Simulation summary

beta-gallium(III) oxide, oxygen divacancy ($\mathrm{V_{O}}$–$\mathrm{V_{O}}$), on the O site with 3 Ga neighbours at a mean 1.87 Å and the O site with 3 Ga neighbours at a mean 1.87 Å, net spin 1 μB at charge +1 and 0 μB at charge 0, in a metastable form at charge +1
functional: HISS
remark: one charge is never the lowest (negative U); the host also self-traps holes; such values missed their lab check
emission width at 0 K (hole capture at charge 0): 0.54 eV

pristine GaAs (110) facet, reacted SiH2Cl2 (split into ClH2Si (on As) and Cl (on Ga)), coverage 0.74 per nm²
functional: r²SCAN on r²SCAN+rVV10 geometries
remark: other products may be lower
shift of the vacuum level by the adsorbate (relative to the adsorbate-free surface): 0.13 eV

Ruddlesden-Popper-type Ca$_{3}$Zr$_{2}$O$_{7}$, (001) film at 0% biaxial strain, space group Cmc21
functional: r²SCAN+rVV10
remark: not checked against measurements
mean bond length of Ca: 2.382 Å
shortest bond of Ca: 2.248 Å
effective coordination number of Ca: 5.5
largest displacement of Ca from its ideal site: 0.40 Å
mean bond length of Zr: 2.099 Å
shortest bond of Zr: 2.071 Å

the gas-phase dissociation SiMe3(OtBu)⁺ → SiMe3 + OtBu⁺ (rearranged)
functional: ωB97M-V//ωB97X-D3(BJ)
remark: not checked against measurements
dissociation energy at 0 K: 1.96 eV

pair of neutral Ag and Ta atoms in vacuum, lowest electronic state found, relative to the separate atoms
functional: scalar-relativistic CCSD(T)
remark: not checked against measurements
interaction energy (0.4 Å apart): 7711.7 eV
interaction energy (0.45 Å apart): 5325.8 eV
interaction energy (0.5 Å apart): 3753.5 eV
interaction energy (0.6 Å apart): 2015.1 eV
interaction energy (0.7 Å apart): 1149.8 eV
interaction energy (0.8 Å apart): 669.4 eV

the reaction PH3* → PH2* + H* on Mo/N-terminated β-Mo2N(001)
functional: rev-vdW-DF2
remark: not checked against measurements
reaction energy (each species adsorbed separately): -0.91 eV

tantalum nitride (TaN) [P-6m2, #187], decohesion between adjacent (0001) planes, WC-type structure, cut between atomic planes 1.44 Å apart, with Ta outermost on one side and N on the other
functional: RPBE on rescaled r²SCAN geometries
remark: not checked against measurements; may be of another magnetic state
relaxed work of separation (both faces together, in the 1×1 cell): 6.74 J/m²
rigid work of separation (both faces together, unrelaxed): 9.83 J/m²
peak traction (in rigid separation, estimated at r2SCAN's peak opening): 81.4 GPa

indium zinc oxide (amorphous, 1 In per 3 Zn), O atom (bonded to 1 In and 3 Zn; 2.94 Å from the defect) at an O vacancy holding one H (charge +1; as H on metal; the missing O was bonded to 2 In and 2 Zn; nearest metals Zn at 1.8 Å, Zn at 2.3 Å, In at 2.5 Å, In at 2.6 Å and Zn at 2.8 Å)
functional: HSE06 on r²SCAN geometries
remark: such values missed their lab check; a learned potential made the glass
quadrupole coupling C_Q of ¹⁷O: -2.46 MHz